First-principles data

Q: What does r2SCAN+rVV10 shifted to the HSE06 gap give for CsScGe2Br8 in #147?
A: The refractive index for 589 nm light polarised normal to the c axis is 2.19 and the nc(589 nm) is 2.09.

Task: estimate the r2SCAN+rVV10 shifted to the HSE06 gap result for C2HCsN8 in #7.
Answer: index of refraction at 23° to the a-axis for a wavelength of 589 nm 1.71, refractive index along the b axis at 589 nm 1.71 and refractive index (589 nm, 18° from c) 1.93

Task: estimate the r2SCAN+rVV10 shifted to the HSE06 gap result for Pb2(HF2)F3 in Cmcm.
Answer: a-axis refractive index at 589 nm 1.58, refractive index along the b axis at 589 nm 1.56 and nc(589 nm) 1.59

Task: estimate the r2SCAN+rVV10 shifted to the HSE06 gap result for C20H12CuN2O4 in C2/c.
Answer: index of refraction at 38° to the a-axis for a wavelength of 589 nm 1.68, refractive index along the b axis at 589 nm 1.89 and refractive index (589 nm, 39° from c) 2.10

Task: estimate the r2SCAN+rVV10 shifted to the HSE06 gap result for C8H18O4S4 in #15.
Answer: RI (589 nm, ⊥ bc plane) 1.71, refractive index along the b axis at 589 nm 1.71 and nc(589 nm) 1.84

Task: estimate the r2SCAN shifted to the HSE06 gap result for AgHfF5 in #71.
Answer: a-axis refractive index at 589 nm 1.46, refractive index along the b axis at 589 nm 1.51 and nc(589 nm) 1.51

Task: estimate the r2SCAN shifted to the HSE06 gap result for BaHgPdF6 in #5.
Answer: a-axis refractive index at 589 nm 1.70, refractive index at 589 nm normal to the ab plane 1.78 and refractive index along the b axis at 589 nm 1.83

Q: What does r2SCAN+rVV10 shifted to the HSE06 gap give for C2H2N10Rb2 in #14?
A: The nc(589 nm) is 1.63, the RI (589 nm, ⊥ bc plane) is 1.75 and the refractive index along the b axis at 589 nm is 1.80.